1. triclinic ReF₇ (rhenium heptafluoride) [P1̄]: r²SCAN+rVV10 shifted to the HSE06 gap n(589 nm) at 25° from the a axis 1.77, principal refractive index at 589 nm (axis inclined 31° to c) 1.81, n (λ = 589 nm, E at 25° to b) 1.82